Simulation summary

We ran r2SCAN+rVV10 on PbI2 (space group C2/m) and found that its volumetric mass density is 6.44 g/cm³, its decomposition energy ΔEd (compound minus competing phases) is 10 meV/atom and its atomization energy per atom is 2.73 eV/atom. When PbI2 (P-3m1) is measured, the cohesive energy is 140.5 kcal/mol (298 K). When PbI2 (hexagonal (brucite type), P-3m1) is measured, the density is 6.16 g/cm³.

We ran r2SCAN on SrAl2Se4 (space group #97) and found that its volumetric mass density is 4.01 g/cm³, its decomposition energy ΔEd (compound minus competing phases) is 16 meV/atom and its atomization energy per atom is 4.19 eV/atom.

When Nb2MoSn (space group #131) is calculated with r2SCAN, the volumetric mass density is 9.32 g/cm³, the decomposition energy ΔEd (compound minus competing phases) is -17 meV/atom, the atomization energy per atom is 5.63 eV/atom and the total DOS at the Fermi energy is 0.46 per eV per atom.

When Cs2MgMnCl6 (space group #225) is calculated with r2SCAN+U, the volumetric mass density is 3.49 g/cm³ and the decomposition energy ΔEd (compound minus competing phases) is 20 meV/atom.

When Hg5Cl4 (space group #12) is calculated with r2SCAN+rVV10, the volumetric mass density is 7.86 g/cm³, the decomposition energy ΔEd (compound minus competing phases) is 63 meV/atom and the atomization energy per atom is 1.59 eV/atom.

When Li2MgBi (space group #225) is calculated with r2SCAN, the volumetric mass density is 4.93 g/cm³, the decomposition energy ΔEd (compound minus competing phases) is 165 meV/atom, the atomization energy per atom is 2.14 eV/atom and the total DOS at the Fermi energy is 0.32 per eV per atom.

When CsAg2PS4 (space group Ama2) is calculated with r2SCAN+rVV10, the volumetric mass density is 4.30 g/cm³, the decomposition energy ΔEd (compound minus competing phases) is 10 meV/atom and the atomization energy per atom is 3.45 eV/atom.

When spinel CdIn2O4 (space group Fd-3m) is calculated with r2SCAN, the volumetric mass density is 6.93 g/cm³, the decomposition energy ΔEd (compound minus competing phases) is -17 meV/atom and the atomization energy per atom is 4.16 eV/atom. As measured, CdIn2O4 (Fd-3m) has a density of 6.92 g/cm³ (spinel, powder).